When GaFe2YSr2O7 (space group Cc) is calculated with r2SCAN+U, the distance between the nearest gallium and oxygen atoms is 1.82 Å, the distance between the nearest iron and oxygen atoms is 1.94 Å, the distance between the nearest yttrium and oxygen atoms is 2.24 Å and the distance between the nearest strontium and oxygen atoms is 2.43 Å.
We ran r2SCAN on InMg (space group R-3m) and found that its density of states at the Fermi level is 0.35 per eV per atom.
We ran r2SCAN on TiBe3 (space group R-3m) and found that its volume dependence of the magnetic moment, ∂ln m/∂ln V is 0.82 and its hydrostatic bulk modulus is 129 GPa.
We ran r2SCAN+SOC on V2O3(SeO4)2 (space group C2/c) and found that its spin-splitting energy ΔE (VB) is 0.00 meV, its linear spin-splitting coefficient for holes is 0.00 eV Å, its conduction band spin-splitting energy is 0.00 meV and its conduction-band spin-splitting constant α is 0.00 eV Å.
We ran r2SCAN+U on V2AlO4 (space group I41/amd) and found that its aluminum 3p occupation number per atom is 0.7, its Al 3p-band center vs. EF (occupied states) is -6.75 eV, its vanadium 3d occupation number per atom is 3.3, its V 3d-band center vs. EF (occupied states) is -2.41 eV, its oxygen 2p occupation number per atom is 5.1 and its O 2p-band center vs. EF (occupied states) is -5.61 eV.
We ran r2SCAN on AgLi2GeF8 (space group Cmmm) and found that its me* (DOS) is 20 mₑ, its effective density of states for electrons at room temperature is 2.2e+21 cm^-3, its splitting between the lowest CB and the next like-spin CB is 3.63 eV, its mh* is 3.7 mₑ, its density of states effective mass of holes is 15 mₑ and its VB effective density of states at room temperature is 1.4e+21 cm^-3.
When IrMnSrGe2 (space group I-4m2) is calculated with r2SCAN, the absolute value of eQV_zz/h at the manganese nucleus is 9.38 MHz, the highest zero-field quadrupole resonance frequency of the Mn nuclei is 2.66 MHz, the main component Vzz of the EFG tensor at Ge is 8.11 ×10²¹ V/m², the quadrupole asymmetry parameter for germanium is 0.53, the absolute value of eQV_zz/h at the germanium nucleus is 38.4 MHz and the highest zero-field quadrupole resonance frequency of the Ge nuclei is 6.26 MHz.
When CuLaBN (space group P4/nmm) is calculated with r2SCAN, the reflection dip wavelength λ_dip is 500 nm and the reflectivity at the dip wavelength is 20 %.
When C11H8Br2 (space group P21) is calculated with r2SCAN+rVV10 shifted to the HSE06 gap, the computed absorption onset relative to the band gap is 0.22 eV, the direct optical absorption onset E_onset at 10 μm⁻¹ is 3.26 eV, the direct contribution to the absorption coefficient at 589 nm is 0.00 per μm and the limiting efficiency of a 0.5-micrometre-thick solar cell based on the direct absorption spectrum is 2.2 %.
When PdRb2Cl4 (space group P4/mmm) is calculated with r2SCAN+rVV10, the distance to the convex hull is 0.0 meV per atom, the energy of cohesion is 3.29 eV/atom and the ρ_calc is 3.17 g cm⁻³.
When AuLa4Te3 (space group Cmmm) is calculated with r2SCAN+rVV10, the average Bader volume per La atom is 24.4 Å3, the average Bader volume per Au atom is 39.4 Å3 and the average Bader volume per Te atom is 42.2 Å3.
When USr2Cs3S6 (space group C2/m) is calculated with r2SCAN+rVV10, the cesium 5p occupation number per atom is 6.0, the occupied Cs 5p band center relative to the valence band maximum is -8.32 eV, the uranium 6d occupation number per atom is 2.7, the uranium 5f occupation number per atom is 2.8, the occupied U 5f band center relative to the valence band maximum is -0.81 eV and the sulfur 3p occupation number per atom is 5.0.
We ran r2SCAN on Sc3NiPt2Sn3 (space group P-62m) and found that its DOS at EF with SOC is 0.23 per eV per atom.
We ran r2SCAN on Ag2NiLa8 (space group C2/m) and found that its modulus of rigidity (G) is 12.7 GPa, its Young modulus is 34.1 GPa, its Poisson's ratio is 0.34, its ρ_calc is 6.88 g cm⁻³, its hydrostatic bulk modulus is 36.4 GPa and its universal elastic anisotropy index is 1.3.
We ran r2SCAN on ZnPd2Hf (space group Pmmn) and found that its density of states at the Fermi level is 0.47 per eV per atom.
We ran r2SCAN on monoclinic WZnO4 and found that its electron effective mass along the b axis is 1.1 mₑ, its mn* at 26° to the bc-plane normal is 1.4 mₑ and its conduction-band effective mass at 26° from the c axis is 2.9 mₑ.
When Pd3Y2Si5 (space group Ibam) is calculated with r2SCAN, the average Bader volume per Y atom is 15.2 Å3, the average Bader volume per Pd atom is 20.0 Å3 and the average Bader volume per Si atom is 15.7 Å3.
When Ba3Al2Sb4 (space group C2/m) is calculated with r2SCAN+rVV10, the volume is 34.8 Å3/atom.
We ran r2SCAN on MgBiO3 (space group Pnma) and found that its imaginary part of the dielectric constant due to interband transitions at 3 eV is 4.0 and its imaginary part of the dielectric constant due to interband transitions at 5 eV is 2.9.
We ran r2SCAN on Co4MnCr (space group C2/m) and found that its resistivity–mean free path product along the worst axis is 16.1 ×10⁻¹⁶ Ω m² and its degree of spin polarization of the current is 50 %.
We ran r2SCAN on Al4Pt3IrLa2 (space group P-4m2) and found that its La-5d N(EF) per eV per La atom is 1.05, its La-4f N(EF) per eV per La atom is 0.12, its Ir-5d N(EF) per eV per Ir atom is 0.33, its Pt-5d N(EF) per eV per Pt atom is 0.25 and its Al-3p N(EF) per eV per Al atom is 0.65.
We ran r2SCAN on In3RhSc3Si2 (space group P-62m) and found that its reflection dip wavelength λ_dip is 530 nm and its reflectivity at the dip wavelength is 47 %.
We ran r2SCAN on SnMnFe2 (space group I4mm) and found that its imaginary part of the dielectric constant due to interband transitions at 3 eV is 15 and its imaginary part of the dielectric constant due to interband transitions at 5 eV is 8.8.
We ran r2SCAN on CaRhSn5 (space group P4/mmm) and found that its density of states at the Fermi level is 0.31 per eV per atom.
We ran r2SCAN on Cu4HfY2Ge4 (space group Immm) and found that its DOS at EF with SOC is 0.25 per eV per atom.
When In4Au2EuCa (space group Amm2) is calculated with r2SCAN, the absolute local spin moment on Eu including SOC is 6.79 Bohr magnetons.
We ran r2SCAN on the 151Eu Mössbauer spectrum of EuNiF5 (space group C2/c) and found that its europium isomer shift referenced to EuF3 is 0.4 mm/s.
When AlPt8 (space group I4/mmm) is calculated with r2SCAN, the DOS at EF with SOC is 0.96 per eV per atom and the cohesive energy including spin-orbit coupling is 5.30 eV/atom.
We ran r2SCAN on Sc8Ga2Al (space group Immm) and found that its average Bader volume per Sc atom is 15.9 Å3, its average Bader volume per Ga atom is 36.5 Å3 and its average Bader volume per Al atom is 38.1 Å3.
When PdRhZrHf (space group F-43m) is calculated with r2SCAN, the computed Eg (with SOC) is 0.00 eV.
We ran HSE06 on SnAg6F12 (space group R-3) and found that its computed Eg (one spin channel) is 3.38 eV.
We ran r2SCAN+rVV10 on SnY4TeSe2 (space group P2/m) and found that its real part of the dielectric constant at a wavelength of 633 nm is 3.8 and its imaginary relative permittivity (2nk) at 633 nm is 8.1.